InAl2AsBi2(010) surface in Cm, d_slab = 8.9 Å by PBEsol → ionization potential 4.40 eV
PbGe3 in Cmcm by rSCAN (remark: doubtful: it includes the strain energy of another functional's geometry) → formation enthalpy 0.14 eV/atom
InAlS3 in R32 by r²SCAN (remark: doubtful: it includes the strain energy of another functional's geometry) → formation enthalpy -0.95 eV/atom
CrB-type YGe in Cmcm, (001) surface, 11.9 Å film by PBE → surface energy 1.05 J/m^2
GeS, neutral Ge on the S site (Ge_S) in a sheet, cell size N_atoms = 32 by r²SCAN → separation of the outermost nuclei along the surface normal 3.080 angstrom, mean outward NN displacement Δr around the defect 0.118 angstrom, largest displacement of a host atom 0.347 angstrom
InGa3As4 in P-43m by HSEsol → calculated widest band gap in the vicinity of the Fermi level 0.829 eV, calculated HOMO-LUMO energy gap ΔEHL 0.829 eV; vs measured: In0.25Ga0.75As (alloy, F-43m): band gap = 1.18 eV (film, strained on GaAs, optical measurement)
Zn2SiO4 in Pbam by PBE0 → calculated minimum vertical band gap 5.041 eV; vs measured: Zn2SiO4 (willemite, R-3): band gap = 5.4 eV
mackinawite (FeS), isolated sheet, number of layers: 5 by r2SCAN+rVV10 (remark: doubtful) → work function Φ 5.00 eV